LAK with a full core hole on r2SCAN geometries run on low-density amorphous InGaZnO4 (5.24 g/cm³), O atom (neighbours Ga at 1.75 Å (which has 3 O), Zn at 1.98 Å (5 O), Zn at 2.01 Å (4 O); 3.06 Å from the defect) at an O vacancy (charge +2; the missing O was bonded to 2 Ga and 1 Zn; nearest metals Ga at 2.3 Å, Ga at 2.8 Å, Zn at 3.4 Å and In at 4.0 Å), convolved with a 1 eV broadening function, energies calibrated on the observed peak of ZnO (remark: not checked against measurements; a learned potential made the glass) finished: absolute height of the 1st of 3 peaks in the oxygen K-edge absorption spectrum = 0.50 Mb, σ_peak (O K-edge, 2nd of 3 peaks) = 0.82 Mb, O K-edge XAS peak height (absolute cross section, 3rd of 3 peaks) = 0.77 Mb
r2SCAN with a full core hole run on amorphous Ga-Zn oxide (Ga:Zn = 1:2), O atom (neighbours Ga at 1.92 Å (which has 5 O), Zn at 1.93 Å (4 O), Zn at 1.94 Å (4 O)), defect-free, quenched sample 2, 1 eV broadening, energy scale calibrated to ZnO's measured peak (remark: not checked against measurements; a learned potential made the glass) finished: absolute height of the 1st of 3 peaks in the oxygen K-edge absorption spectrum = 1.05 Mb, σ_peak (O K-edge, 2nd of 3 peaks) = 0.69 Mb, O K-edge XAS peak height (absolute cross section, 3rd of 3 peaks) = 0.51 Mb
LAK with a full core hole on r2SCAN geometries run on amorphous In-Ga-Zn oxide (In:Ga:Zn = 1:4:1), O atom (neighbours Ga at 1.83 Å (which has 4 O), Ga at 1.86 Å (3 O), In at 2.21 Å (6 O); 2.3 Å from the defect) at an O vacancy (charge 0; the missing O was bonded to 3 Ga; nearest metals Ga at 1.6 Å, Ga at 1.7 Å, Ga at 2.4 Å, Ga at 2.8 Å and Ga at 3.2 Å), 1 eV broadening, energy scale calibrated to ZnO's measured peak (remark: not checked against measurements; a learned potential made the glass) finished: absolute height of the 1st of 4 peaks in the oxygen K-edge absorption spectrum = 1.03 Mb, σ_peak (O K-edge, 2nd of 4 peaks) = 0.61 Mb, O K-edge XAS peak height (absolute cross section, 3rd of 4 peaks) = 0.44 Mb, oxygen K-edge X-ray absorption cross section at peak 4 of 4 = 0.37 Mb
r2SCAN with a full core hole run on amorphous Ga-Zn oxide (Ga:Zn = 1:5), O atom (neighbours Ga at 1.85 Å (which has 4 O), Zn at 1.93 Å (4 O), Zn at 1.96 Å (4 O); 3.1 Å from the defect) at an O vacancy (charge 0; the missing O was bonded to 4 Zn; nearest metals Zn at 1.6 Å, Zn at 1.7 Å, Zn at 1.9 Å, Zn at 2.4 Å and Zn at 3.1 Å), 1 eV broadening, energy scale calibrated to ZnO's measured peak (remark: not checked against measurements; a learned potential made the glass) finished: absolute height of the 1st of 2 peaks in the oxygen K-edge absorption spectrum = 1.17 Mb, σ_peak (O K-edge, 2nd of 2 peaks) = 0.43 Mb
LAK with a full core hole on r2SCAN geometries run on amorphous In-Ga mixed oxide with a molar In-to-Ga ratio of 1:1, O atom (neighbours Ga at 1.88 Å (which has 4 O), In at 2.08 Å (5 O), In at 2.18 Å (5 O)), pristine structure from quench run 6, 1 eV line broadening, absolute energy scale set by the measured peak of ZnO (remark: not checked against measurements; a learned potential made the glass) finished: absolute height of the 1st of 2 peaks in the oxygen K-edge absorption spectrum = 1.42 Mb, σ_peak (O K-edge, 2nd of 2 peaks) = 0.79 Mb
r2SCAN with half a core hole run on amorphous In-Ga oxide (In:Ga = 1:5), O atom (neighbours Ga at 1.82 Å (which has 4 O), Ga at 1.88 Å (4 O), Ga at 2.04 Å (4 O); 2.3 Å from the defect) at an O vacancy (charge 0; the missing O was bonded to 3 Ga; nearest metals Ga at 1.5 Å, Ga at 1.6 Å, Ga at 2.2 Å, Ga at 3.5 Å and Ga at 3.9 Å), 1 eV broadening, energy scale calibrated to ZnO's measured peak (remark: not checked against measurements; a learned potential made the glass) finished: absolute height of the 1st of 3 peaks in the oxygen K-edge absorption spectrum = 1.23 Mb, σ_peak (O K-edge, 2nd of 3 peaks) = 1.05 Mb, O K-edge XAS peak height (absolute cross section, 3rd of 3 peaks) = 0.42 Mb
r2SCAN with a full core hole run on amorphous oxide with a metal composition of In:Ga:Zn = 5:1:6, O atom (neighbours In at 2.09 Å (which has 5 O), Zn at 2.09 Å (5 O), In at 2.15 Å (6 O), In at 2.20 Å (6 O)), pristine structure from quench run 7, 1 eV line broadening, absolute energy scale set by the measured peak of ZnO (remark: not checked against measurements; a learned potential made the glass) finished: absolute height of the 1st of 3 peaks in the oxygen K-edge absorption spectrum = 0.64 Mb, σ_peak (O K-edge, 2nd of 3 peaks) = 0.79 Mb, O K-edge XAS peak height (absolute cross section, 3rd of 3 peaks) = 0.84 Mb
LAK with a full core hole on r2SCAN geometries run on amorphous Ga-Zn mixed oxide with a molar Ga-to-Zn ratio of 1:1, O atom (neighbours Ga at 1.80 Å (which has 4 O), Zn at 1.94 Å (5 O), Zn at 1.96 Å (4 O)), pristine structure from quench run 2, 1 eV line broadening, absolute energy scale set by the measured peak of ZnO (remark: not checked against measurements; a learned potential made the glass) finished: absolute height of the 1st of 3 peaks in the oxygen K-edge absorption spectrum = 0.87 Mb, σ_peak (O K-edge, 2nd of 3 peaks) = 0.66 Mb, O K-edge XAS peak height (absolute cross section, 3rd of 3 peaks) = 0.53 Mb
r2SCAN with a full core hole run on amorphous oxide with a metal composition of In:Ga:Zn = 10:1:1, O atom (neighbours In at 2.08 Å (which has 5 O), In at 2.09 Å (5 O), In at 2.19 Å (5 O), In at 2.39 Å (6 O)), pristine structure from quench run 5, 1 eV line broadening, absolute energy scale set by the measured peak of ZnO (remark: not checked against measurements; a learned potential made the glass) finished: absolute height of the 1st of 2 peaks in the oxygen K-edge absorption spectrum = 1.13 Mb, σ_peak (O K-edge, 2nd of 2 peaks) = 0.81 Mb
r2SCAN with a full core hole run on amorphous oxide with a metal composition of In:Ga:Zn = 2:2:1, O atom (neighbours Ga at 1.84 Å (which has 4 O), Ga at 1.86 Å (4 O), In at 2.27 Å (5 O)), pristine structure from quench run 6, 1 eV line broadening, absolute energy scale set by the measured peak of ZnO (remark: not checked against measurements; a learned potential made the glass) finished: absolute height of the 1st of 4 peaks in the oxygen K-edge absorption spectrum = 1.06 Mb, σ_peak (O K-edge, 2nd of 4 peaks) = 0.86 Mb, O K-edge XAS peak height (absolute cross section, 3rd of 4 peaks) = 0.57 Mb, oxygen K-edge X-ray absorption cross section at peak 4 of 4 = 0.41 Mb
r2SCAN with a full core hole run on amorphous In-Ga mixed oxide with a molar In-to-Ga ratio of 1:2, mean spectrum of 8 random O atoms, pristine structure from quench run 1, 1 eV line broadening, absolute energy scale set by the measured peak of ZnO (remark: not checked against measurements; a learned potential made the glass) finished: oxygen K-shell absorption cross-section σ at the spectrum's only peak = 1.09 Mb
r2SCAN with half a core hole run on amorphous In-Ga mixed oxide with a molar In-to-Ga ratio of 3:1, O atom (neighbours In at 2.05 Å (which has 5 O), In at 2.11 Å (6 O), In at 2.12 Å (5 O)), pristine structure from quench run 8, 1 eV line broadening, absolute energy scale set by the measured peak of ZnO (remark: not checked against measurements; a learned potential made the glass) finished: absolute height of the 1st of 5 peaks in the oxygen K-edge absorption spectrum = 1.15 Mb, σ_peak (O K-edge, 2nd of 5 peaks) = 1.11 Mb, O K-edge XAS peak height (absolute cross section, 3rd of 5 peaks) = 0.66 Mb, oxygen K-edge X-ray absorption cross section at peak 4 of 5 = 0.64 Mb, oxygen K-edge X-ray absorption cross section at peak 5 of 5 = 0.57 Mb